Computed values

TM run on tetragonal Fe5CoRh2 [#139] (remark: doubtful: it includes the strain energy of another functional's geometry) finished: mixing energy relative to Fe5Rh3 and Fe5Co3 in the Im-3m structure = 19.48 meV per atom